We ran PBEsol on HSE06 geometries on Cl on C's site next to Ti on Si's site in 4H-SiC (space group P63mc) (4H polytype, charge +2, spin 1/2, on the quasi-cubic site of C and the quasi-cubic site of Si, about Cs symmetry, nucleus: Cl with 3 Si at 2.28 to 2.31 Å and 1 Ti at 2.42 Å, part of the defect, 2.42 Å from the atom with the most spin) and found that its quadrupole coupling eQVzz/h of ³⁵Cl is 5.97 MHz and its net spin on the atom (in its Voronoi cell) is 0.040 electrons.